Relaxed structures from a DFT study of an O vacancy near the interface of amorphous SiO2 on β-Ga2O3(010)

They can include metastable forms and reference structures, such as a clean host or a free molecule. Learned potentials proposed many of the starting structures, and made any amorphous part.

A periodic cell (Ga128O351Si80, charge +1, net moment 1 μB), relaxed in HSE06:
559
Lattice="9.5114 11.2917 0 -14.9839 11.2917 0 0 0 24.9266" pbc="T T T"
O 1.218 3.103 0.137
O -1.519 14.406 0.138
O -6.242 16.426 0.339
O -3.5 5.139 0.359
O -5.046 14.03 0.446
Ga -5.204 18.027 0.441
O -2.316 2.737 0.461
Ga -5.528 5.103 0.533
Ga -2.469 6.735 0.481
O -4.62 10.507 0.528
O 7.619 10.507 0.535
Ga -8.254 16.41 0.515
Ga 0.218 4.541 0.587
Ga -2.521 15.838 0.593
Ga -10.87 12.186 0.67
Ga 1.373 12.208 0.684
O -7.645 7.041 0.792
O 4.601 7.037 0.783
O -3.837 8.078 0.783
O -8.243 9.618 0.805
O 3.989 9.613 0.813
O -8.865 12.641 0.811
O 3.371 12.653 0.837
O -9.715 15.47 0.762
O 2.509 15.477 0.795
O -6.579 19.368 0.763
O 1.123 6.101 0.896
O -1.604 17.389 0.906
O 0.534 8.788 0.985
Ga -6.661 10.392 0.984
Ga 5.568 10.392 0.989
Ga -14.405 11.228 1.008
Ga -2.15 11.24 1.017
O -12.764 11.955 1.022
O -0.513 11.975 1.04
O -2.233 20.072 0.958
Ga 2.881 6.42 1.209
Ga 0.155 17.703 1.226
O -4.246 18.106 2.022
O -1.506 6.82 2.057
O -0.719 4.138 2.182
Ga 0.406 7.452 2.214
Ga -9.328 9.551 2.225
Ga 2.899 9.552 2.231
O -2.231 9.812 2.197
O -3.454 15.432 2.195
Ga -2.322 18.751 2.198
O -4.98 21.092 2.186
O 0.006 1.185 2.316
O -5.325 5.904 2.284
O -2.724 12.487 2.329
Ga -10.525 15.126 2.277
Ga 1.723 15.131 2.323
O -8.059 17.202 2.272
Ga -2.498 3.414 2.398
Ga -6.581 7.226 2.402
Ga 5.658 7.225 2.394
O -5.902 8.947 2.367
O 6.332 8.946 2.361
O -10.451 10.958 2.352
O 1.787 10.964 2.375
Ga -7.89 12.838 2.39
Ga 4.352 12.842 2.416
O -11.201 13.422 2.365
O 1.046 13.427 2.397
O -7.139 14.523 2.384
O 5.099 14.527 2.396
Ga -5.227 14.695 2.384
O 3.172 5.146 2.496
O -9.814 7.727 2.503
O 2.438 7.718 2.507
Ga -3.971 9.091 2.488
O -6.621 11.499 2.501
O 5.613 11.496 2.509
Ga -13.095 13.068 2.464
Ga -0.845 13.072 2.496
O 0.432 16.441 2.524
Ga -6.722 20.38 2.473
Ga 0.282 4.31 3.742
O -3 4.832 3.741
Ga -2.367 6.576 3.705
Ga -1.077 9.949 3.71
Ga -7.744 15.884 3.734
O -5.744 16.121 3.74
Ga -5.111 17.867 3.661
Ga -3.825 21.232 3.695
Ga -1.015 0.895 3.783
O -2.221 2.269 3.834
O 1.532 2.976 3.843
Ga -5.005 4.589 3.761
O 0.871 6.064 3.842
O 0.036 8.511 3.787
O 3.955 9.647 3.844
O -8.279 9.651 3.836
Ga -3.74 12.188 3.796
O -4.952 13.561 3.832
Ga -2.461 15.607 3.766
O -6.385 19.181 3.839
O -2.703 19.8 3.769
O -7.513 6.95 3.934
O 4.732 6.94 3.927
O -3.634 7.901 3.858
Ga -6.458 10.225 3.933
Ga 5.773 10.225 3.936
O -4.417 10.45 3.872
O 7.818 10.443 3.866
O -12.705 11.691 3.886
O -0.456 11.705 3.915
Ga -10.678 11.979 3.874
Ga 1.568 11.985 3.899
O -8.864 12.617 3.916
O 3.381 12.616 3.941
O -1.209 14.276 3.873
O -9.559 15.297 3.861
O 2.684 15.297 3.905
O -1.857 17.353 3.857
Ga 2.872 6.341 3.994
Ga 0.146 17.63 4.017
O -4.185 18.019 5.248
O -0.049 1.084 5.343
O -0.69 4.053 5.284
O -1.461 6.736 5.301
Ga 0.362 7.358 5.345
O -2.046 9.727 5.3
Ga -13.2 12.994 5.338
Ga -5.266 14.736 5.336
O -3.443 15.352 5.313
Ga -2.357 18.653 5.329
O -4.797 20.99 5.283
Ga -2.521 3.449 5.355
O 3.159 5.119 5.439
O -5.22 5.715 5.35
Ga -6.458 7.062 5.442
Ga 5.778 7.06 5.435
O -9.89 7.637 5.42
O 2.358 7.634 5.418
O -5.889 8.85 5.379
O 6.345 8.843 5.377
Ga -3.883 9.109 5.385
Ga -9.252 9.396 5.359
Ga 2.977 9.403 5.366
O -10.489 10.749 5.393
O 1.741 10.756 5.419
O -6.644 11.366 5.449
O -2.78 12.396 5.359
Ga -7.853 12.739 5.43
Ga 4.403 12.753 5.45
Ga -0.95 13.018 5.374
O -11.218 13.28 5.366
O 1.028 13.291 5.41
O -7.221 14.486 5.367
O 5.029 14.494 5.361
Ga -10.586 15.045 5.373
Ga 1.674 15.053 5.436
O -7.968 16.999 5.35
Ga -6.637 20.397 5.367
O 5.601 11.363 5.456
O 0.432 16.415 5.469
O -2.268 2.202 6.815
O 1.541 2.864 6.826
Ga 0.334 4.241 6.793
O -3.008 4.73 6.818
Ga -2.473 6.51 6.829
Ga -1.055 9.881 6.85
O -5.013 13.49 6.812
Ga -2.433 15.54 6.837
Ga -7.762 15.775 6.839
O -5.77 16.029 6.829
Ga -5.178 17.809 6.763
O -6.414 19.166 6.821
Ga -3.808 21.146 6.834
Ga -1.053 0.85 6.856
Ga -5.007 4.497 6.864
O 0.893 6.003 6.881
O -3.658 7.91 6.85
O 0.116 8.482 6.901
O 3.964 9.547 6.922
O -8.278 9.566 6.919
Ga -6.429 10.13 6.908
Ga 5.81 10.128 6.91
O -4.404 10.406 6.876
O 7.837 10.385 6.879
O -12.702 11.62 6.868
O -0.449 11.66 6.92
Ga -10.718 11.889 6.913
Ga 1.536 11.921 6.939
Ga -3.773 12.146 6.872
O -8.895 12.52 6.931
O 3.36 12.492 6.943
O -1.222 14.173 6.869
O -9.608 15.214 6.934
O -1.838 17.284 6.913
O -2.642 19.741 6.892
Ga 2.903 6.288 6.952
O 4.795 6.838 6.972
O -7.444 6.862 6.974
O 2.659 15.212 6.987
Ga 0.197 17.564 6.99
Ga -2.488 3.33 8.32
O -0.66 3.953 8.301
Ga -13.221 12.928 8.276
Ga -0.957 12.964 8.324
O 5.024 14.369 8.335
Ga -5.249 14.6 8.285
Ga -6.639 20.356 8.334
O -0.024 0.956 8.38
O 3.119 5.082 8.437
O -5.119 5.678 8.394
O -1.502 6.641 8.392
Ga 0.34 7.247 8.421
O -9.882 7.577 8.419
O 2.344 7.594 8.413
O -5.905 8.833 8.407
O 6.339 8.803 8.408
Ga -3.904 9.116 8.355
O -2.057 9.665 8.386
O 5.583 11.318 8.425
O -6.655 11.36 8.41
O -2.797 12.345 8.419
O -11.258 13.21 8.404
O -7.213 14.413 8.384
O -3.46 15.3 8.362
O -4.274 17.903 8.371
Ga -2.388 18.512 8.427
O -4.795 20.898 8.379
Ga -6.39 7.008 8.506
Ga 5.809 7.014 8.511
Ga -9.276 9.337 8.46
Ga 2.96 9.357 8.462
O -10.502 10.712 8.476
O 1.738 10.733 8.502
Ga -7.93 12.662 8.475
Ga 4.332 12.657 8.489
O 1.033 13.277 8.482
Ga -10.643 15.002 8.49
O 0.432 16.365 8.476
O -7.911 16.926 8.472
Ga 1.727 15.064 8.617
Ga -5.596 17.415 9.585
O -6.476 19.028 9.745
O -2.124 2.087 9.829
O 1.466 2.749 9.783
Ga 0.301 4.162 9.826
O -2.902 4.559 9.758
O -3.724 7.834 9.775
O -4.447 10.446 9.847
O -1.284 14.057 9.832
Ga -4.859 4.343 9.883
O 0.9 5.891 9.916
Ga 2.862 6.29 9.936
Ga -2.546 6.394 9.886
Ga -1.089 9.713 9.949
Ga 5.822 10.129 9.871
Ga -6.428 10.158 9.856
O 7.821 10.323 9.873
Ga -10.775 11.958 9.948
Ga 8.537 12.007 9.941
O -4.888 13.595 9.906
Ga -2.438 15.466 9.876
Ga -7.944 15.575 9.897
O -1.825 17.183 9.94
Ga -3.79 20.972 9.922
O -7.426 6.874 9.998
O 4.755 6.921 9.99
O -0.074 8.228 10.013
O -8.277 9.605 9.978
O 3.965 9.597 9.983
O -12.707 11.46 9.964
O -0.47 11.489 9.975
Ga 1.475 11.983 9.981
Ga -3.773 12.135 9.971
O -8.936 12.44 10.003
O 3.31 12.47 10.02
O -9.676 15.13 10.002
Ga 0.194 17.576 9.969
O -2.736 19.526 9.987
O 2.81 15.392 10.078
O -7.108 14.451 11.15
O 5.165 14.358 11.225
Ga -2.477 3.185 11.299
O -9.814 7.546 11.325
O 2.38 7.571 11.303
Ga -4.106 8.736 11.342
Ga -13.2 12.936 11.257
Ga -0.957 12.927 11.287
O 0.778 16.336 11.341
Ga -6.783 19.978 11.296
O -0.597 3.808 11.418
O 3.527 5.168 11.407
Ga -6.915 5.738 11.371
O -4.985 5.696 11.393
O -2.368 9.612 11.387
O -11.355 13.129 11.384
O 0.886 13.151 11.415
O -5.496 16.646 11.379
O -8.051 16.922 11.44
O -5.065 20.857 11.36
O -5.9 9.213 11.52
O 5.472 11.365 11.467
O -6.786 11.469 11.487
Ga -7.973 12.879 11.532
Ga -5.241 14.626 11.464
O -3.311 15.073 11.474
O 0.086 0.805 11.586
Ga 5.133 6.128 11.592
Ga 0.585 7.16 11.641
O 6.396 9.095 11.59
Ga -9.157 9.213 11.583
Ga 3.05 9.232 11.575
O -2.689 12.147 11.607
Ga 4.297 12.819 11.559
Ga -2.089 18.434 11.619
O -2.381 6.177 11.689
O -10.636 10.342 11.826
O 1.6 10.382 11.826
Ga -11.394 14.812 12.062
Ga 0.766 14.79 12.198
Si -6.71 17.23 12.381
O 1.739 3.199 12.475
Si -3.81 6.22 12.483
Si -2.273 10.794 12.493
Si -4.985 22.035 12.478
Si 5.594 10.15 12.587
Si -6.662 10.229 12.579
O -1.037 14.44 12.589
O -6.544 18.78 12.633
O -0.081 8.502 12.689
O -2.805 19.745 12.674
Si 0.373 4.124 12.753
O 0.621 5.682 12.753
Si -2.375 15.41 12.816
O -2.133 16.968 12.772
O -2.368 2.308 12.888
O -4.111 7.743 12.854
O 4.177 9.542 12.949
O -12.964 11.019 12.888
O -0.724 11.079 12.859
O -8.068 9.611 12.966
Si -11.716 9.894 12.979
Si 0.514 9.942 12.982
O 3.235 12.822 12.994
O -9.035 12.953 12.959
O -5.204 13.667 12.986
O -7.139 6.255 13.127
O 4.965 6.519 13.339
O -6.005 21.665 13.635
O -3.223 10.456 13.706
O 1.934 15.034 13.717
O -10.277 15.157 13.658
O -6.618 16.405 13.743
O -3.713 5.259 13.767
O -5.809 10.709 13.834
O 6.41 10.684 13.845
O -0.291 3.431 14.047
O -3.084 14.757 14.107
Si 3.057 13.815 14.204
Si -9.249 13.879 14.214
Si -1.643 2.558 14.287
Si 1.858 16.671 14.333
Si 4.517 5.431 14.405
Si -4.426 13.879 14.371
O -11.202 9.917 14.507
O 1.013 9.962 14.516
Si 7.792 10.876 14.648
O 4.414 14.529 14.607
Si -4.457 10.895 14.68
O -7.887 14.445 14.8
O 0.311 16.791 14.821
O 2.971 5.454 14.881
O -1.372 1.113 14.995
Si -3.896 4.24 14.999
O -4.161 12.432 15.057
Si -6.699 15.494 15.08
O -2.566 3.406 15.297
O 2.37 13.094 15.446
O -10.054 13.158 15.382
O -5.331 14.737 15.39
O -6.66 5.436 15.571
O 1.262 7.468 15.606
O -9.429 16.709 15.607
O -1.427 18.74 15.608
Si -10.995 9.066 15.862
Si 1.209 9.088 15.859
O -4.562 9.929 15.947
O 7.676 9.926 15.93
Si 2.289 6.301 16.104
Si -0.38 17.58 16.079
O -4.251 4.988 16.375
O -5.151 7.404 16.44
O -7.012 16.342 16.4
O 5.14 9.227 16.52
O -9.58 9.516 16.49
O 2.622 9.535 16.494
O -7.948 18.723 16.453
O -7.06 9.203 16.56
Si -5.56 5.876 16.669
O -8.635 7.071 16.748
O 3.566 7.089 16.733
Si -8.341 17.196 16.698
Si -5.496 8.926 16.802
Si 6.703 8.963 16.789
Si -10.387 13.315 16.946
O -12.107 9.449 16.969
O 0.096 9.456 16.969
Si 1.918 13.288 16.971
O 1.6 5.252 17.145
O -11.89 12.763 17.078
O 0.395 12.771 17.055
O -1.078 16.522 17.113
Si -8.427 8.627 17.167
Si 3.785 8.646 17.152
O 2.001 14.847 17.406
O -10.309 14.867 17.41
O -9.378 12.492 17.906
O 2.862 12.454 17.983
O -6.093 5.574 18.169
O -8.875 16.882 18.192
O 0.812 1.863 18.335
O -1.913 13.165 18.301
O -1.707 2.135 18.403
O -5.284 9.113 18.37
O 6.88 9.179 18.356
O -4.442 13.407 18.381
O -3.443 10.952 18.472
O 8.777 10.957 18.484
Si -12.654 12.667 18.492
Si -0.391 12.68 18.463
O -6.991 13.289 18.523
O 5.259 13.276 18.535
Si -12.276 9.656 18.569
Si -0.042 9.668 18.571
Si 1.079 5.46 18.688
Si -9.725 15.618 18.737
Si 2.566 15.613 18.732
O -3.231 16.65 18.75
Si -1.622 16.739 18.651
O -0.529 5.382 18.78
O -8.544 8.625 18.785
O 3.691 8.63 18.771
Si -0.512 1.205 18.94
Si -3.231 12.496 18.917
O -1.123 18.234 18.949
O 1.597 6.949 18.986
O -1.194 8.654 19.034
O -12.707 11.147 18.97
O -0.464 11.164 18.956
O -3.935 19.94 19.001
Si -8.463 13.024 19.139
Si -2.974 2.662 19.245
Si 3.799 13.016 19.181
Si -5.701 13.948 19.23
O -5.561 15.549 19.34
O -2.855 4.264 19.362
O -10.931 9.417 19.431
O 1.315 9.437 19.416
Si -4.399 9.979 19.366
Si 7.816 9.978 19.363
O -11.878 13.61 19.539
O 0.386 13.614 19.517
Si -9.885 8.201 19.599
Si 2.354 8.219 19.601
O -8.909 14.519 19.593
O 3.362 14.519 19.617
O -10.892 16.087 19.738
O 1.385 16.088 19.716
O 1.604 4.429 19.829
O -1.102 15.723 19.807
Si -1.701 5.265 19.888
Si -4.4 16.542 19.865
O -2.437 6.664 20.128
O -5.138 17.938 20.107
Si -4.883 19.509 20.213
O -6.316 20.205 20.188
Si 2.989 3.74 20.315
Si -2.134 8.227 20.254
O -3.54 8.976 20.261
Si 0.281 15.034 20.297
O -5.323 10.845 20.36
O 6.922 10.826 20.399
O -8.561 11.999 20.373
O 3.721 12.001 20.421
O -0.575 1.157 20.574
O -3.297 12.459 20.552
O -5.694 13.404 20.754
O 6.544 13.399 20.766
O -9.577 7.821 21.12
O 2.668 7.86 21.125
Si -4.784 12.141 21.194
Si 7.449 12.136 21.216
O -1.011 4.86 21.311
O -3.718 16.145 21.296
O -1.427 8.621 21.648
O -4.203 19.945 21.609
Si -9.235 11.674 21.816
O -10.747 12.224 21.83
O 1.506 12.224 21.84
Si 3.021 11.684 21.85
O -11.764 14.693 21.878
O 0.503 14.694 21.861
O -9.025 10.107 22.142
O 3.239 10.123 22.189
Si -9.379 8.582 22.524
Si 2.868 8.597 22.54
O -4.876 11.881 22.734
Si -1.146 4.217 22.767
O 7.347 11.888 22.756
Si -11.548 13.297 22.769
Si 0.705 13.307 22.769
Si -3.87 15.521 22.76
O -0.243 2.885 22.85
O -8.428 12.502 22.944
O -2.98 14.181 22.856
O -5.449 15.136 22.946
O -2.725 3.828 22.96
O 3.81 12.531 22.974
O -13.072 12.74 22.975
O -0.819 12.754 22.975
Si -4.63 20.028 23.145
O -8.155 7.75 23.237
O 4.086 7.744 23.236
Si -1.871 8.727 23.18
O -10.715 8.431 23.422
O 1.534 8.444 23.44
O -3.413 9.312 23.37
O -6.166 20.623 23.358
O -1.903 7.277 23.831
O -4.674 18.569 23.777
Si 0.767 2.115 23.853
Si -1.965 13.415 23.857
O -3.592 20.992 23.917
O -0.85 9.71 23.952
O -8.604 17.57 24.039
O -0.86 5.013 24.146
O -5.876 6.261 24.052
O -3.588 16.322 24.142
Si -6.946 7.43 24.226
Si 5.3 7.436 24.221
O -10.905 13.49 24.204
O 1.342 13.504 24.208
O -6.008 8.801 24.296
O 6.226 8.815 24.293
Si -11.544 9.431 24.443
Si -7.963 12.863 24.401
Si 4.276 12.881 24.432
O -7.48 14.437 24.379
O 4.758 14.457 24.415
Si -5.975 15.027 24.442
O -0.15 0.892 24.516
Si -3.239 3.741 24.461
Si 0.713 9.443 24.469
O -10.706 10.768 24.458
O 1.543 10.784 24.479
O -2.878 12.188 24.52
Ga -4.774 12.252 24.463
Ga 7.463 12.26 24.484
Si -4.434 9.107 24.573
Si -7.181 20.407 24.565
O -6.637 11.952 24.766
O 5.597 11.963 24.789
